Computed values

We ran DFT (PBEsol) on cubic TmLi2In (space group Fm-3m) (constrained to the TmAu2In lattice) and found that its total magnetic moment per atom is 0.37 μ_B/atom.
We ran DFT (PBEsol) on GdGa3O6 (space group Cm) (on the lattice of InGa3O6) and found that its total magnetic moment per atom is 0.70 μ_B/atom.
When MgGdIr4 (space group F-43m) is calculated with DFT (PBEsol), the total magnetic moment per atom is 1.15 μ_B/atom.
When CoAg (space group R-3m) (+0.75% uniaxial strain along [0001]) is calculated with DFT (PBEsol), the total magnetic moment per atom is 0.85 μ_B/atom.
When CrVO3 (space group R32) is calculated with DFT (PBE), the total magnetic moment per atom is 0.00 μ_B/atom.
When a 2D sheet of ScFeCl6 (biaxial in-plane strain ε = -1%) is calculated with DFT (PBEsol), the total magnetic moment per atom is 0.62 μ_B/atom.
When trigonal LaCrTeO6 (space group P-31c) is calculated with DFT (PBEsol), the total magnetic moment per atom is 0.33 μ_B/atom.
When monoclinic CdCo2O3 (space group C2/m) (+2% biaxial strain parallel to (001), zero out-of-plane strain) is calculated with DFT (PBE), the total magnetic moment per atom is 0.00 μ_B/atom.
We ran r2SCAN meta-GGA on tetragonal RbKMnF4 (space group P4/mmm) and found that its total magnetic moment per atom is 0.00 μ_B/atom.
When CoCu3 (space group Cmmm) is calculated with rSCAN, the total magnetic moment per atom is 0.45 μ_B/atom.
We ran DFT (PBEsol) on monoclinic MgMnOS (space group Cm) (+3.6% [100] uniaxial strain) and found that its total magnetic moment per atom is 0.00 μ_B/atom.
When tetragonal Sr2ZrRuO6 (space group I4/m) (-3% isotropic strain within the (001) plane) is calculated with HSE06 hybrid DFT, the total magnetic moment per atom is 0.20 μ_B/atom.
We ran DFT (PBE) on cubic V2Ru21B6 (space group Fm-3m) and found that its total magnetic moment per atom is 0.00 μ_B/atom.
We ran PBE+U on CoCrNiO4 (space group Imma) and found that its total magnetic moment per atom is 0.14 μ_B/atom.
We ran r2SCAN meta-GGA on cubic GeCr2O4 (space group Fd-3m) (remark: not the ground state) and found that its total magnetic moment per atom is 0.86 μ_B/atom.
When tetragonal TaVSe5 (space group I4mm) (at 0.5 GPa) is calculated with DFT (PBE) (remark: doubtful), the total magnetic moment per atom is 0.10 μ_B/atom.
We ran DFT (PBEsol) on FeCo2Sn3 (space group Cmmm) (+1% uniaxial strain along [100], other dimensions held) and found that its total magnetic moment per atom is 0.27 μ_B/atom.
We ran r2SCAN meta-GGA on a 2D sheet of VSe2 (remark: doubtful) and found that its total magnetic moment per atom is 0.36 μ_B/atom.
We ran r2SCAN meta-GGA on Bi2RuFeO6 (space group R3) (+1% biaxial strain in the (0001) plane) and found that its total magnetic moment per atom is 0.49 μ_B/atom.
When tetragonal VAl2 (space group I4/mmm) is calculated with DFT (PBEsol) (remark: not the ground state), the total magnetic moment per atom is 0.21 μ_B/atom.
When a 2D sheet of CrBr3 (biaxial in-plane strain ε = +0.5%) is calculated with r²SCAN+rVV10, the total magnetic moment per atom is 0.75 μ_B/atom.
We ran r2SCAN meta-GGA on CaFeSi2O6 hedenbergite ([001] axis strained by -2.25%, remaining dimensions unchanged) and found that its total magnetic moment per atom is 0.40 μ_B/atom.
When orthorhombic Li2ZnCrF7 (space group Ima2) is calculated with PBE+U, the total magnetic moment per atom is 0.27 μ_B/atom.
When orthorhombic NaFeMnO4 (space group Imma) (+0.75% [001] uniaxial strain) is calculated with DFT (PBE), the total magnetic moment per atom is 0.26 μ_B/atom.